Computed values

Task: estimate the DFT (PBEsol) result for InNbO4 in Cmmm, #65 (-1% (001) biaxial strain).
Answer: lattice constant a 6.695 Å, lattice constant b 6.910 Å, lattice constant c 3.155 Å, density 6.183 g/cm³, mean distance to the nearest neighbour 1.994 Å and shortest distance from Nb to its first shell of neighbours 1.940 Å